First-principles data

DFT (PBEsol) run on Sr2HfTiO6 (I4/m) (remark: doubtful: it includes the strain energy of another functional's geometry) finished: formation energy = -3.4 eV/atom
DFT (PBEsol) run on In2As3Al3N8 (Pm) (remark: doubtful: it includes the strain energy of another functional's geometry) finished: formation energy = -0.4 eV/atom
DFT (PBEsol) run on LiIn5Se8 (F-43m) finished: formation energy = -0.6 eV/atom
DFT (PBE) run on ZrSiO4 (C2) finished: formation energy = -3.0 eV/atom [lab value: ZrSiO4 (zircon, I41/amd): formation enthalpy -2033.4 kJ/mol]
DFT-LDA run on PbHg5S2Se4 (Cm) (remark: doubtful: it includes the strain energy of another functional's geometry) finished: formation energy = -0.2 eV/atom
DFT (PBE) run on MoMnB8 (P2/m) finished: formation energy = -0.2 eV/atom
DFT (PBEsol) run on LiAuSe2 (C2/c) (remark: doubtful: it includes the strain energy of another functional's geometry) finished: formation energy = -0.4 eV/atom
DFT (PBEsol) run on Sr3Mn2O5Br2 (I4/mmm) finished: formation energy = -2.3 eV/atom
DFT (PBE) run on TaNbW2As8 (Cm) (remark: doubtful: it includes the strain energy of another functional's geometry) finished: formation energy = -0.2 eV/atom
MACE-MPA-0 (machine-learned potential) run on BaCaTiZrO6 (F-43m) finished: formation energy = -3.3 eV/atom
DFT (PBEsol) run on CsInSe3 (P21/c) finished: formation energy = -0.7 eV/atom
DFT (PBE) run on ZrNbO4 (P4/mmm) finished: formation energy = -2.8 eV/atom
WC run on Rb2CdSeSO6 (R-3m) (remark: doubtful: it includes the strain energy of another functional's geometry) finished: formation energy = -1.4 eV/atom
DFT (PBEsol) run on YGaAlN3 (Imm2) finished: formation energy = -1.0 eV/atom
DFT-LDA run on CoZnCr4O8 (F-43m) (remark: doubtful: it includes the strain energy of another functional's geometry) finished: formation energy = -1.9 eV/atom
DFT (PBE) run on PbLaAlO4 (I4mm) finished: formation energy = -2.5 eV/atom
r²SCAN+rVV10 run on Ti2SSe3 (P-3m1), P-3m1 configuration, 12% heteroatomic pairs (remark: doubtful: it includes the strain energy of another functional's geometry) finished: formation energy = -1.4 eV/atom
PET-OMAD-S (machine-learned potential) run on In2GaAlN4 (P3m1), P3m1 configuration, 30% heteroatomic pairs finished: formation energy = -0.4 eV/atom
PET-MAD-S 1.6 (machine-learned potential) run on AlW7 (P2/m) finished: formation energy = 0.0 eV/atom
PBE+D4 run on GaIn2NAs2 (I-4m2) finished: formation energy = 0.0 eV/atom
MACE-MPA-0 (machine-learned potential) run on Mo3WS8 (Imm2) (remark: doubtful: it includes the strain energy of another functional's geometry) finished: formation energy = -0.9 eV/atom
MACE-MPA-0 (machine-learned potential) run on PbZnSeTe (R3m) finished: formation energy = -0.4 eV/atom
SevenNet-l3i5 (machine-learned potential) run on PbZnSSe (R3m) (remark: doubtful: it relaxed to a cell whose proportions differ from the given one's by over 8%) finished: formation energy = -0.5 eV/atom
DFT (PBEsol) run on K2SnCSiO7 (P21/m) finished: formation energy = -2.1 eV/atom